Computed values

the cleavage of the Si–O bond by aqueous HF₂⁻ in the Si(OSiH₃)₃-OSiH₃ cluster model of SiO₂ (3 further explicit waters, etchant at 1 mol/L, associative path) was studied in ωB97M-V/SMD//B3LYP-D4 (remark: this method missed its lab check), where its electronic part (gas phase) of the Gibbs activation barrier at 25 °C equals -70.8 kJ/mol, its implicit-solvent correction to the activation free energy at 25 °C equals 45.1 kJ/mol, its zero-point component ΔE_ZPE of the Gibbs activation energy at 25 °C equals 14.6 kJ/mol, its thermal contribution to the activation enthalpy (excluding zero-point energy) at 25 °C equals -2.4 kJ/mol and its entropy term (-TΔS) of the free energy barrier at 25 °C equals 67.6 kJ/mol. N-decorated O vacancy near the interface of amorphous HfO₂ on amorphous In₂O₃ (1.0 Å into the amorphous HfO2 from interface 1) was studied in HISS (remark: one site in one model; a metastable level in HSE06; includes a wider rearrangement of the stack; the same calculation in HSE06 missed its lab check), where its E(+4/+3) − EV, with EV of amorphous In₂O₃ equals 1.85 eV and its E(+3/+2) − EV, with EV of amorphous In₂O₃ equals 2.06 eV. Within r2SCAN+rVV10, a free-standing (001) slab of polar orthorhombic (Pca21) Hf₀.₅Zr₀.₅O₂ with 8 cation layers (polar axis c, Hf and Zr in alternate planes, 1×2 cell, with 1 × (O²⁻ added on the positive face and O²⁻ taken off on the negative face) per 53 Å² cell) (remark: not checked against measurements) is found to have an interplanar spacing of cation planes 7 and 8, indexed from the surface the polarization points toward of 2.550 angstrom. the gas-phase reaction SnH3Cl → SnH2 + HCl was studied in transition-state theory on ωB97M(2)//PBE0-D3(BJ) (remark: not checked against measurements), where its log10[k∞(200 °C)/s⁻¹] equals -9.5, its log10[k∞(300 °C)/s⁻¹] equals -5.4 and its log10[k∞(400 °C)/s⁻¹] equals -2.5. the gas-phase dissociative electron attachment e⁻ + BEtCl → BEt + Cl⁻ was studied in CCSD(T)//ωB97X-D3(BJ) (remark: not checked against measurements), where its Eth (thermochemical, 0 K) equals 0.47 eV. Within LAK on r2SCAN geometries, a Ga atom (bonded to 4 O; 2.87 Å from the defect) at interstitial H (charge -1; as H on metal; nearest metals Ga at 1.8 Å, In at 2.0 Å, Zn at 2.3 Å, Ga at 2.9 Å and In at 3.2 Å) in amorphous InGaZnO₄ (a-InGaZnO₄) (remark: such values missed their lab check; a learned potential made the glass; usually not the lowest form at this charge; includes a lasting rearrangement of the glass) is found to have a gallium-71 quadrupolar coupling C_Q of 16.8 MHz. Within detailed balance with unit sticking on rev-vdW-DF2, NH₃ on the Hf/N-terminated (100) surface of HfN (remark: this method missed its lab check on binding energies; the program warned about an electronic state) is found to have a log10 of the desorption rate constant in s⁻¹ at 200 °C of 4.5, a log10 of the desorption rate constant in s⁻¹ at 300 °C of 6.3 and a log10 of the desorption rate constant in s⁻¹ at 400 °C of 7.5. the aqueous cleavage of the Si-O bond of Si(OH)2-O in the ring Si(OH)2O(SiH2O)4 (a cluster model of SiO2) by water (helped by H3PO4) (3 further explicit waters, etchant at 1 mol/L, associative path) was studied in PBE0-D3(BJ)/SMD//B3LYP-D4 (remark: this method missed its lab check; the change with temperature is unreliable), where its base-10 logarithm of the per-bond Eyring rate in s⁻¹ at 80 °C and an etchant concentration of 1 mol L⁻¹ equals -1.8 and its base-10 logarithm of the per-bond Eyring rate in s⁻¹ at 160 °C and an etchant concentration of 1 mol L⁻¹ equals -1.2. Within ωB97X-D3(BJ), gaseous PBr2 (name: phosphorus dibromide) is found to have a zero-point energy of 0.062 eV. anatase-type TiO₂ containing 1 oxygen vacancy and 2 Ti-site Er for every 12 formula units (lowest arrangement found, stress-free, space group P1, the ideal anatase cell's axes a ≤ b, single domain at 0 K and fixed strain) was studied in r2SCAN+rVV10 with PBEsol's Born charges and ε∞ (remark: this method missed its lab check; the cell is polar, so this may be a frozen ferroelectric's response), where its mean static relative permittivity equals 34.5, its total (electronic + ionic) dielectric constant along a equals 50.1, its b-axis static k value equals 31.9 and its total (ionic + electronic) dielectric constant in the c direction equals 21.6. Within r2SCAN + spin-orbit coupling + Boltzmann transport with a constant mean free path, YReB4 (Pbam) (r2SCAN structure, axes c < a < b) (remark: not checked against measurements) is found to have a three-axis average of the transverse orbital MR at a field-mean free path product of 100 T nm of 2.5 %, a three-axis average of the transverse orbital MR at a field-mean free path product of 1000 T nm of 70 %, a longitudinal orbital MR ratio [ρ(B) − ρ(0)]/ρ(0) at Bℓ = 100 T nm, three-axis mean of 0.69 % and a longitudinal orbital MR ratio [ρ(B) − ρ(0)]/ρ(0) at Bℓ = 1000 T nm, three-axis mean of 13 %. Within B2GP-PLYP-D3(BJ)//ωB97X-D3(BJ), the gas-phase ion-pair formation e⁻ + AsH(tBu) → AsH⁻ + tBu⁺ + e⁻ (remark: not checked against measurements) is found to have an Eth (thermochemical, 0 K) of 7.95 eV. the 180° polarization domain wall on (10-10) in wurtzite-structure CdSe (the zigzag inversion boundary IDB*, at +3% biaxial strain across the polar axis) was studied in HSE06 on r2SCAN+rVV10 geometries (remark: not checked against measurements), where its domain-wall energy equals 67.3 mJ/m² and its barrier to domain-wall propagation by one step, whole wall moving together equals 132.0 mJ/m². TaN (#187) (WC-type structure, under a constant hydrostatic pressure of 4 GPa, in tension along [0001], other stresses relaxed, stress and strain counted from the hydrostatic state) was studied in DFT-PBEsol, where its true stress σ at a tensile strain of 1% equals 7.99 GPa, its true stress σ at a tensile strain of 2.5% equals 19.2 GPa, its true stress σ at a tensile strain of 5% equals 36.4 GPa, its true stress σ at a tensile strain of 7.5% equals 51.8 GPa, its true stress σ at a tensile strain of 10% equals 65.5 GPa and its true stress σ at a tensile strain of 12.5% equals 77.6 GPa. Within LAK on r2SCAN geometries, a Zn atom (neighbours O at 1.88, 1.93 and 2.26 Å; H at 1.67 and 1.69 Å; nearest metal Ga at 2.78 Å; 1.67 Å from the defect) at an O vacancy holding two H (charge +1; as two H on metals; the missing O was bonded to 1 In and 3 Zn; nearest metals Zn at 1.8 Å, Zn at 2.1 Å, In at 2.1 Å, Zn at 2.6 Å and Zn at 3.5 Å) in In-Ga-Zn oxide (amorphous, 1:1:2 metal atomic ratio) (remark: a learned potential made the glass; this form is never the stable one in HSE06) is found to have an integrated s spin density within the atom's PAW sphere of -0.014 electrons, a spin-up minus spin-down p occupancy of the atom's PAW sphere of -0.012 electrons and a d-orbital spin population in the atom's PAW sphere of 0.109 electrons. Within DD-r2SCAN + one-dimensional multiphonon theory with HSE06 coupling, Hg on Si's site in beta-Si3N4 (P63/m) (net spin 1 μB at charge -1 and 0 μB at charge -2) (remark: from an extrapolated curve; other routes probably dominate; such values missed their lab check badly, and real capture can be far faster) is found to have a direct non-radiative multiphonon capture cross-section for holes at 300 K, defect initially in charge state -2 of 5e-20 cm².